Simulation summary

At the vdW-DF level, monoclinic WMo₃S₃Te₅ (Pm) (at 1 GPa) shows a hole mass (harmonic mean over directions) of 1.814 m_e.